crystal  space group  theory  computed band gap [eV]
Ge5Si  P3m1  DFT-HSE06  1.04
Cu$_{4}$CdS$_{4}$Se  R3m, rhombohedral  DFT-HSE06  0.00